Computed values

Within GGA-PBEsol, Ti3Co3Ge2Si (P-6) ((0001) biaxial strain, ε = -1%) is found to have a volume of 13 Å³/atom. PdPtGeSi (Pmn21) was studied in PET-OMat-S (machine-learned potential), where its lowest optical phonon at the zone centre (negative if imaginary) equals 55.08 cm⁻¹. AlIn2P2As (I-4m2) was studied in GGA-PBE (remark: without LO-TO splitting), where its highest zone-center phonon frequency equals 387 cm-1. BiVTe4 (P2/m) ((001) biaxial strain, ε = -1.2%) was studied in GGA-PBE, where its net magnetic moment equals 0.2 μB/atom. Within SevenNet-l3i5 (machine-learned potential), Pd2NiGe2Si (P-4m2) (-2.4% biaxial strain in the (001) plane) is found to have an energy relative to the unstrained cell of 4.780 meV/atom and a mean in-plane stress, positive in tension of -2.036 GPa. D023 hafnium trialuminide was studied in GGA-PBEsol, where its volume equals 17 Å³/atom. Al2PAs (R-3m) was studied in GGA-PBEsol, where its bulk modulus equals 99 GPa. Within PET-OMat-S (machine-learned potential), ScTaIn2 (Cmmm) is found to have an elastic Debye temperature of 269.6 K. SrSnZr2O6 (Pmm2) was studied in GGA-PBEsol, where its volume equals 14 Å³/atom. Fe2PtNi5 (Pmm2) (uniaxial strain ε = +2% along [001]) was studied in PET-OMat-S (machine-learned potential), where its volume equals 12 Å³/atom. In3Ga5Te3Se5 (P3m1) (+3% biaxial strain in the (0001) plane, other dimensions held) was studied in PBE+D3(BJ), where its energy relative to the unstrained cell equals 12.12 meV/atom and its mean in-plane stress, positive in tension equals 2.301 GPa. Within GGA-PBE, Ru4SiGe3 (Pm) (at 6 GPa) is found to have a volume of 14 Å³/atom.